We ran DFT (r2SCAN) on Ni2ScP2 (P-3m1, no. 164) and found that its compression modulus is 141 GPa.
We ran DFT (r2SCAN) on Y6Ge4SiTe (P21/m, no. 11) and found that its density ρ is 5.59 g/cm³, its signed distance to the hull of all other phases (positive above) is 30 meV per atom, its cohesive energy per atom is 5.01 eV/atom and its total DOS at the Fermi energy is 0.33 per eV per atom.